When Al3InP4 (P-43m) (-0.5% uniaxial strain along [001]) is calculated with GFN1-xTB (tight binding), the elastic strain energy is 0.096 meV per atom and the uniaxial stress (tension positive) is -0.278 GPa.